{"compound": "ferroelectric Pca2_1 Hf₀.₅Zr₀.₅O₂(001) film sandwiched between Ti-terminated TiN(111) electrodes under short-circuit conditions", "system": "8 cation planes thick, ordered alloy, rock-salt TiN strained to fit the film, abrupt single-domain model, polarization counted from cubic fluorite, with Mo in place of the metal of the electrode's first plane at its top interface, polarized toward the top interface, at the interface that the polarization points toward", "method": "r²SCAN+rVV10", "remark": "not checked against measurements", "Zr(film)–Mo(electrode) contacts per unit interface area [per nm²]": 12.6, "d_min(Zr_film–Mo_electrode) [Å]": 2.80, "average Zr(film)–Mo(electrode) contact distance [Å]": 3.15}
{"compound": "polar Pca2_1 Hf₀.₅Zr₀.₅O₂(001) slab between the (110) faces of two molybdenum electrodes shorted together", "system": "8 cation planes thick, ordered alloy, bcc Mo strained to fit the film, abrupt single-domain model, polarization counted from cubic fluorite, with Sr in place of all the outermost cations and 1 O removed for each outermost cation at its top interface, polarized toward the top interface, at the interface that the polarization points away from", "method": "r²SCAN+rVV10", "remark": "not checked against measurements; the film became distorted at an interface", "Zr(film)–Mo(electrode) contacts per unit interface area [per nm²]": 12.6, "d_min(Zr_film–Mo_electrode) [Å]": 2.97, "average Zr(film)–Mo(electrode) contact distance [Å]": 3.39}